compound	space group	system	theory	result
trigonal CdHgZnTe3	P3m1, No. 156	neutral Te vacancy (site 1 of 6), 36 atoms/cell	HISS	calculated largest Eg near the Fermi energy 0.919 eV; calculated highest occupied to lowest unoccupied eigenvalue gap 0.919 eV
trigonal CoAl6Si2	P31m, No. 157	-	LDA	DOS near EF (about ±0.4 eV) 0.264 states/eV per atom
Nb6SeS	Pm-3	-	SevenNet-l3i5 (machine-learned potential)	V/N 16.8 Å³/atom
monoclinic PdTe5 (100)	P2/m, No. 10	20.3 Å thin film	PET-OMat-S (machine-learned potential)	specific surface energy 0.20 J/m^2
MgRhIn2	Cmcm	(001) surface, 16.8 Å film	MS-PBEl	electron work function 3.81 eV
orthorhombic Cs2IrOCl5	Cmcm, No. 63	neutral Cl interstitial, 36 atoms/cell	PBEsol	largest displacement of a host atom 0.374 angstrom
CuInO3	R3m	F substituting for O (site 3 of 3), 1 in 21	r²SCAN	substitutional energy -1.40 eV
monoclinic Hf3TiN4Se2	Cm, No. 8	-	PBEsol	enthalpy of mixing ΔH_mix from the P-3m1 end members Ti2N2Se and Hf2N2Se 17.92 meV per atom
tetragonal Ag8Ge (100)	I4/mmm, No. 139	8.6 Å thin film	PET-OMat-S (machine-learned potential)	specific surface energy 0.83 J/m^2
monoclinic BaN3Br	P21/m, No. 11	-	HSE06	average distance between Br and its 16 nearest neighbours 3.568 angstrom
BaTiO3	C2/m	(100) surface, 12.9 Å film	r²SCAN+D3(BJ)-ATM	ionization energy 5.28 eV
rhombohedral InAl2BAs4 (11-20)	R3m, No. 160	7.9 Å thin film	HSE06	ionization energy 5.35 eV